Computed values

r2SCAN+rVV10 gives Cu₃CdSn₂O₆ (P4mm) a volumetric mass density of 6.929 g/cc, a mean nearest-neighbour (NN) spacing of 2.053 angstrom, an a-axis length of 3.894 angstrom, a lattice constant c of 10.06 angstrom and an average of the 4 shortest interatomic distances from the Cu site of 1.967 angstrom.
DFT-PBEsol gives UCu₂Si₂ (P4/nmm) a volumetric mass density of 9.207 g/cc, a mean nearest-neighbour (NN) spacing of 2.456 angstrom, an a-axis length of 3.992 angstrom, a lattice constant c of 9.538 angstrom and an average Cu-site bond length (first coordination sphere) of 2.345 angstrom.
DFT-r2SCAN gives BaHgSb₂ (P4/nmm) a volumetric mass density of 7.461 g/cc, a mean nearest-neighbour (NN) spacing of 3.186 angstrom, an a-axis length of 4.629 angstrom, a lattice constant c of 12.08 angstrom and an average of the 4 shortest interatomic distances from the Hg site of 2.958 angstrom.
DFT-r2SCAN predicts that Au₅In (P2/m) has a volumetric mass density of 16.82 g/cc, a mean nearest-neighbour (NN) spacing of 2.893 angstrom, an a-axis length of 4.166 angstrom, a cell length b of 4.204 angstrom, a lattice constant c of 6.507 angstrom and a β angle of the conventional unit cell of 107.7 °.
DFT-PBEsol predicts that Gd₃Pd₃AlGa₂ (Amm2) has a volumetric mass density of 9.079 g/cc, a mean nearest-neighbour (NN) spacing of 2.747 angstrom, an a-axis length of 4.003 angstrom, a cell length b of 12.36 angstrom, a lattice constant c of 7.080 angstrom and an average of the 9 shortest interatomic distances from the Pd site of 2.828 angstrom.
DFT-r2SCAN gives Pd3WSe5 (R3) a volumetric mass density of 8.621 g/cc, a mean nearest-neighbour (NN) spacing of 2.485 angstrom, an a-axis length of 6.646 angstrom, a lattice constant c of 13.57 angstrom and an average of the 3 shortest interatomic distances from the W site of 2.393 angstrom.
DFT-PBEsol predicts that LiEuBi (P6₃/mmc) has a volumetric mass density of 7.853 g/cc, a mean nearest-neighbour (NN) spacing of 2.989 angstrom, an a-axis length of 4.830 angstrom, a lattice constant c of 7.701 angstrom and an average of the 12 shortest interatomic distances from the Eu site of 3.389 angstrom.
r2SCAN+D3(BJ) predicts that TaNb2S3Se3 (P3m1) has a volumetric mass density of 6.270 g/cc, a mean nearest-neighbour (NN) spacing of 2.512 angstrom, an a-axis length of 3.425 angstrom, a lattice constant c of 18.24 angstrom and an average of the 6 shortest interatomic distances from the Nb site of 2.535 angstrom.
DFT-r2SCAN gives SrPb₅Te₆ (C2/m) a volumetric mass density of 7.370 g/cc, a mean nearest-neighbour (NN) spacing of 3.262 angstrom, an a-axis length of 8.050 angstrom, a cell length b of 13.94 angstrom, a lattice constant c of 8.046 angstrom and a β angle of the conventional unit cell of 109.5 °.
DFT-PBEsol gives CoPt₃ (Pm3̄m) (+1% biaxial strain parallel to (110)) a volumetric mass density of 18.86 g/cc, a mean nearest-neighbour (NN) spacing of 2.685 angstrom, a shortest Co nearest-neighbour distance of 2.685 angstrom, a longest Co bond length in the first coordination shell of 2.733 angstrom and a perpendicular strain ε⊥ along the (110) normal of -0.780 %.
DFT-r2SCAN gives NbPt₂Al₃ (P4/mmm) a volumetric mass density of 10.32 g/cc, a mean nearest-neighbour (NN) spacing of 2.692 angstrom, an a-axis length of 2.896 angstrom, a lattice constant c of 10.82 angstrom and an average of the 8 shortest interatomic distances from the Pt site of 2.659 angstrom.
DFT-r2SCAN predicts that Ca₂CoWO₆ (Fm3̄m) has a volumetric mass density of 5.887 g/cc, a mean nearest-neighbour (NN) spacing of 2.087 angstrom, an a-axis length of 7.790 angstrom and an average of the 12 shortest interatomic distances from the Ca site of 2.754 angstrom.
rev-vdW-DF2 predicts that Cu2CdSnS4 (C2) has a volumetric mass density of 5.600 g/cc, a mean nearest-neighbour (NN) spacing of 2.478 angstrom, an a-axis length of 10.26 angstrom, a cell length b of 7.504 angstrom, a lattice constant c of 7.497 angstrom and a β angle of the conventional unit cell of 90.03 °. Experimentally, Cu2CdSnS4 (tetragonal, I-42m) has a density of 4.766 g/cm³ (X-ray density).
DFT-r2SCAN predicts that TaCoIr (Pmm2) has a volumetric mass density of 17.08 g/cc, a mean nearest-neighbour (NN) spacing of 2.626 angstrom, an a-axis length of 3.738 angstrom, a cell length b of 3.824 angstrom and a lattice constant c of 11.76 angstrom.
DFT-PBEsol gives Sc₅PdAl₄ (P4/mmm) a volumetric mass density of 3.942 g/cc, a mean nearest-neighbour (NN) spacing of 2.877 angstrom, an a-axis length of 3.355 angstrom, a lattice constant c of 16.43 angstrom and an average Al-site bond length (first coordination sphere) of 3.017 angstrom.
DFT-HSE06 predicts that lithium disulfide (I4/mmm) has a volumetric mass density of 1.565 g/cc, a mean nearest-neighbour (NN) spacing of 2.270 angstrom, an a-axis length of 4.435 angstrom, a lattice constant c of 8.416 angstrom and an average S-site bond length (first coordination sphere) of 2.079 angstrom.